DFT results

Y2TaNb3Ge4 [C222] by PET-OMAD-S (machine-learned potential) -> incompressibility 125 GPa